- monoclinic PtTi (P2₁/m, #11): r2SCAN sizes of spin moments (with spin-orbit coupling, Ti) 0.34 μB
- U2Co3IrP4 (P-4m2): r2SCAN sizes of spin moments (with spin-orbit coupling, U) 1.81 μB
- monoclinic Ta₆MnC₃S₆ (C2/m, #12): r2SCAN sizes of spin moments (with spin-orbit coupling, Mn) 4.21 μB
- rhombohedral IrK₄O₆ (R3̄c, #167): r2SCAN sizes of spin moments (with spin-orbit coupling, Ir) 0.28 μB, sizes of spin moments (with spin-orbit coupling, O) 0.20 μB, net spin moment (with spin-orbit coupling) 0.89 μB per formula unit
- YbRu4B4 (I41/acd): r2SCAN sizes of spin moments (with spin-orbit coupling, Yb) 0.39 μB
- orthorhombic U₂Ba₂O₇ (Imma, #74): r2SCAN+U sizes of spin moments (with spin-orbit coupling, U) 0.82 μB
- tetragonal Pt₉CrHf₂ (P4/mmm, #123): r2SCAN sizes of spin moments (with spin-orbit coupling, Cr) 3.34 μB, net spin moment (with spin-orbit coupling) 3.28 μB per formula unit
- SrCu2(TeO3)2Cl2 (P21): r2SCAN+U sizes of spin moments (with spin-orbit coupling, Cu) 0.69 μB
- monoclinic UNa₂GeSe₄ (P2/m, #10): r2SCAN+rVV10 sizes of spin moments (with spin-orbit coupling, U) 1.88 μB
- trigonal UMgNaBr₆ (P3̄1c, #163): r2SCAN+U sizes of spin moments (with spin-orbit coupling, U) 2.68 μB, net spin moment (with spin-orbit coupling) 2.90 μB per formula unit
- Cs3NaNp2S6 (C2/m): r2SCAN+rVV10 sizes of spin moments (with spin-orbit coupling, Np) 2.76 μB
- monoclinic V₈TiHf₃ (Cm, #8): r2SCAN sizes of spin moments (with spin-orbit coupling, Ti) 0.55 μB, net spin moment (with spin-orbit coupling) 3.90 μB per formula unit
- monoclinic CuTl₃Cs₃Br₈ (C2/m, #12): r2SCAN+rVV10 sizes of spin moments (with spin-orbit coupling, Cu) 0.51 μB
- monoclinic PuBaTl₂Cl₈ (P2/m, #10): r2SCAN+rVV10 sizes of spin moments (with spin-orbit coupling, Pu) 3.83 μB, net spin moment (with spin-orbit coupling) 3.86 μB per formula unit
- rhombohedral Np₃GaNa₄S₈ (R3̄m, #166): r2SCAN sizes of spin moments (with spin-orbit coupling, Np) 3.34 μB, net spin moment (with spin-orbit coupling) 11.00 μB per formula unit
- monoclinic PtCuTeO₆ (C2/c, #15): r2SCAN sizes of spin moments (with spin-orbit coupling, Cu) 0.68 μB